Compound; Symmetry; Case; Theory; Remark; Result
Cl on O's site in amorphous In-Ga oxide (In:Ga = 1:5); -; at an O site originally bonded to Ga at 1.87 Å, Ga at 1.91 Å, Ga at 1.92 Å; r2SCAN; "a learned potential made the glass; not checked against measurements; one site in one model; in a larger cell the conduction band may take its electrons"; (+1/-1) CTL below the CBM -1.13 eV
Al-doped rocksalt Ga0.75Sc0.25N with 33.3% of the cation sites substituted; -; zero stress, one Ga20Al16Sc12N48 special quasirandom structure (SQS); HSE06 on r2SCAN+rVV10 geometries; the same calculation in r2SCAN+rVV10 missed its lab check; total energy difference with respect to the wurtzite phase 385.9 meV per formula unit
electron ionization of gaseous Fe(CO)3(N2) with neutral loss of Fe(CO)3 to leave N2⁺ and 2 free electrons; -; -; ωB97M-V//ωB97X-D3(BJ); not checked against measurements; reaction threshold energy from thermochemistry at 0 K 16.54 eV
vanadium occupying one Mo lattice site in 2H-MoS2 (free-standing monolayer, ε_xx = ε_yy = +2%); -; -; HSE06; -; "favoured charge state q for E_F in the middle of the gap -1 e; most positive stable charge state 0.00 e; q_min (stable charge states) -1 e"
dissociation step *CH3OH → *CH3 + *OH on the (111) facet of Al3Sc terminated by both Al and Sc; -; -; harmonic transition-state theory on RPBE//rev-vdW-DF2; -; "lg(k_fwd/s⁻¹) at 200 °C 1.4; lg(k_fwd/s⁻¹) at 300 °C 3.5; lg(k_fwd/s⁻¹) at 400 °C 4.9; log10 of the reverse rate constant in s⁻¹ at 300 °C, per site at unit coverages -6.7; log10 of the probability of reaction per surface impingement from the gas at 300 °C -9.0"
Co(0001) with adsorbed WCl6 and no other surface species or termination layer; -; adsorbed as the whole molecule, 1.19 per square nanometre; vdW-DF2; "the same calculation in r2SCAN+rVV10 missed its lab check; partly dissociated, with a bond stretched by over 18%; at best metastable, as a reacted form is lower in r2SCAN+rVV10"; energy of adsorption, negative when adsorption is favorable -1.71 eV
two-atom system of uncharged P and Cr in free space; -; for the lowest-energy unrestricted determinant found; scalar-relativistic LDA; unlike r2SCAN's; "net number of unpaired electrons at 0.8 Å 1; net number of unpaired electrons at 0.9 Å 1; net number of unpaired electrons at 1.1 Å 1"
cubic AsIn; F-43m; F interstitial (F_i), charge state -1; PBEsol; the host's gap nearly or wholly closes in this functional; onsite force constant Φ_ii of the fluorine atom along any direction 2.9 eV/Å²
gas-phase reaction Nb((CH3)3CN)(N(CH3)2)3 → NbH((CH3)3CN)(N(CH3)2)2 + CH3NCH2; -; -; PBE0-D3(BJ); "the same calculation in ωB97M-V missed its lab check on main-group barriers; the saddle lies below the separated products"; "activation enthalpy at 298 K (one step) 183.0 kJ/mol; entropy of activation at 298 K and 1 bar for a single step -20 J/(mol K)"
gas-phase dissociation SiHMe2Cl → SiHMeCl + CH3; -; -; PBE0-D3(BJ)//ωB97X-D3(BJ); not checked against measurements; bond cleavage energy at 0 K 3.79 eV
Si dangling bond (backed by two N and one O) with added Cl near the interface of SiO2 on Si3N4; -; 0.7 Å deep in a-Si3N4, measured from interface 2; HSE06; "one site in one model; the site was built around H, so may be tight; a lower structure may be missing; not checked against measurements"; "passivation energy with respect to molecular Cl2 for E_F at midgap of amorphous Si3N4 (exothermic < 0) -2.76 eV; E_reaction (passivation by HCl, −1/2 H2) at E_F = E_midgap of a-Si3N4, negative for exothermic -1.78 eV"
amorphous oxide of Ga and Zn in the atomic ratio 1:1; -; "O atom (neighbours Ga at 1.85 Å (which has 4 O), Ga at 1.92 Å (4 O), Ga at 2.01 Å (5 O), Zn at 2.22 Å (4 O); 2.58 Å from the defect) at an O vacancy (charge +2; the missing O was bonded to 1 Ga and 3 Zn; nearest metals Ga at 2.1 Å, Zn at 2.2 Å, Zn at 2.2 Å, Zn at 2.2 Å and Ga at 3.0 Å)"; HSE06 ΔSCF on r2SCAN geometries; "not checked against measurements; a learned potential made the glass; includes a lasting rearrangement of the glass; without the cell's charged background, about 0.2 eV higher per unit of positive charge"; oxygen 1s core-level binding energy minus its mean value in the film without defects 0.74 eV